1. ScGe₂BiTe₅ [R3m], point defect Al_Ge (site 1 of 2), x_Al = 25%: rev-vdW-DF2 mean density of states in a window of roughly ±0.4 eV centred on EF 0.312 states/eV per atom
2. ZrTa2 [P63/mmc]: DFT-LDA mean density of states in a window of roughly ±0.4 eV centred on EF 1.391 states/eV per atom
3. D024 TiPd3 [P63/mmc]: N12 mean density of states in a window of roughly ±0.4 eV centred on EF 0.635 states/eV per atom
4. Ti₂Pt₂SSe₇ [P3m1], neutral point defect S_Se (site 4 of 7), 36-atom simulation cell: r²SCAN+SOC mean density of states in a window of roughly ±0.4 eV centred on EF 0.306 states/eV per atom